Formula & Symmetry & System & Method & Calculated direct band gap [eV] \\
\hline
ordered Mg$_{0.5}$Cd$_{0.25}$Zn$_{0.25}$Te & #8 & - & PBEsol & 1.388 \\
CuIn$_3$N$_2$S$_2$ & #115 & - & HISS & 0.548 \\
RbCdClBr$_2$ & #11 & +0.75% (001) biaxial strain & r2SCAN & 3.686 \\
Be2SbN3 & Cmc21 & at 10 GPa & LDA & 1.967 \\